Calculated properties

We ran r²SCAN+rVV10 on Ca2In2Se5 (space group P-3m1) and found that its G-modulus is 15 GPa and its modulus of elasticity in tension is 39 GPa. We ran r2SCAN on orthorhombic LaNi$_4$Pt (space group Cmmm) and found that its total magnetic moment per atom is 0.29 μ_B/atom. When cubic Ni$_3$Sb$_4$Y$_3$ (space group I$\bar{4}$3d) is calculated with r²SCAN+rVV10, the bulk modulus B$_0$ is 91 GPa. When cubic AlGa$_3$Sb$_4$ (space group P$\bar{4}$3m) (gap: own, wavelength: 589, thickness: 500) is calculated with r²SCAN+rVV10 with independent particles and r²SCAN+rVV10's gap, the polarization anisotropy of the absorption onset is 0.00 eV, the absorption coefficient at 589 nm is 37.90 per μm, the photovoltaic efficiency limit for an absorber thickness of 500 nm is 20.8 % and the ion-clamped dielectric constant within the independent-particle approximation (IPA) is 13.88.